PET-MAD-S 1.6 (machine-learned potential) predicts that palladium disulfide (P6₃/mmc) (remark: doubtful: it includes the strain energy of another functional's geometry) has a structural energy difference relative to the Pbca form of 476.4 meV atom⁻¹.

TPSS gives PdInSn₂ (P-3m1) (+2.4% (10-10) biaxial strain) a volume per atom of 25 Å³/atom.

DFT-r2SCAN predicts that CsCl-type AgZn (-1% (001) biaxial strain) has a density of states within about 0.2 eV of the Fermi energy of 0.233 states/eV per atom, an average electron speed at the Fermi level of 14.75 10⁵ m/s, a strain energy of 1.251 meV atom⁻¹ and an average in-plane stress (tensile positive) of -1.123 GPa.

PET-OMAD-S (machine-learned potential) gives In₃P₂Sb (C222₁) a volume per atom of 28 Å³/atom.